DFT results

r²SCAN gives NaBC in P6̄m2, hexagonal a ΔH_f of -0.11 eV atom⁻¹.

r2SCAN+rVV10 predicts that CsYMnS₃ in Cmcm, orthorhombic has an EFG tensor eigenvalue V_zz for Mn of -4.01 ×10²¹ V/m², a (V_xx − V_yy)/V_zz at the Mn site of 0.38, a magnitude of the Mn quadrupole coupling constant of 32.0 MHz and a highest Mn NQR frequency of 9.34 MHz.